Simulation summary

Q: What does r²SCAN give for a cubic Nb3Ir(100) slab (No. 223) (outermost layer half a layer of Nb, subsurface Nb2Ir)?
A: The surface energy per unit area is 2.8 J m⁻².

Task: estimate the r²SCAN result for a 6H-perovskite Ba3MgRu2O9(10-10) slab (outermost layer Ba2O2 (out of Ba2Ru2O2), subsurface 2 O, 2 Ru (out of Ba2Ru2O2) and 4 O).
Answer: surface energy per unit area 1.2 J m⁻²

Q: What does r²SCAN give for a triclinic InGeTaS5(1-11) slab (No. 2) (outermost layer S, subsurface 2 S)?
A: The surface energy per unit area is 0.2 J m⁻².

Q: What does r2SCAN+U give for a rhombohedral Ba2CoB6O12(01-15) slab (No. 148) (outermost layer O, subsurface O and O)?
A: The surface energy per unit area is 0.4 J m⁻².

Q: What does r²SCAN give for a rhombohedral Ca2Zr7O16(0001) slab (No. 148) (outermost layer 3 O, subsurface 3 Zr)?
A: The surface energy per unit area is 1.2 J m⁻².

Task: estimate the r²SCAN result for a hexagonal CaNi2Si(10-10) slab (No. 194) (outermost layer half a layer of Si, subsurface CaNi2).
Answer: surface energy per unit area 1.8 J m⁻²

Task: estimate the r²SCAN result for a rock salt cadmium sulfide(100) slab (outermost layer CdS, subsurface CdS).
Answer: surface energy per unit area 0.4 J m⁻²

Q: What does r²SCAN give for a monoclinic Ca3Al2P4(110) slab (No. 15) (outermost layer Ca, subsurface P)?
A: The surface energy per unit area is 0.9 J m⁻².

Q: What does r²SCAN give for the (110) surface of Sr2SnO4 (Cmce) (ending in O over O and Sr)?
A: The surface energy per unit area is 1.4 J m⁻².

Task: estimate the r²SCAN result for a tetragonal U2Co2In(201) slab (No. 127) (outermost layer Co, subsurface U).
Answer: surface energy per unit area 1.2 J m⁻²

Q: What does r2SCAN+rVV10 give for a monoclinic potassium hexachlorostannate(010) slab (outermost layer Cl, subsurface Cl)?
A: The surface energy per unit area is 0.2 J m⁻².

Q: What does r2SCAN+rVV10 give for a rock salt lead selenide(210) slab (No. 225) (outermost layer PbSe, subsurface PbSe)?
A: The surface energy per unit area is 0.5 J m⁻².